Compound, Case, Theory, d(Si–Si) at the TS (bond formed) [Å], "R(Si-H) in the transition-state geometry, new bond [Å]", TS bond length of the Si–H bond that is cleaved [Å], Lower bound on the TS imaginary frequency [1/cm]
"H-covered Si(001)-2×1, strained by +3.0% in its plane", "reaction SiCl2(g) + H* → SiHCl2* (insertion in a surface bond) at a surface Si atom, 2.51 nm² cell", r2SCAN+rVV10, 2.34, 1.64, 1.93, 436